[r2SCAN] monoclinic Au₇Pt₃ in C2/m: DOS at EF = 0.40 per eV per atom
[r2SCAN] rhombohedral Cu₉In₂Sc in R3̄m: mean atoms-in-molecules (AIM) charge on Sc = 1.65 e, mean atoms-in-molecules (AIM) charge on Cu = -0.26 e, mean atoms-in-molecules (AIM) charge on In = 0.33 e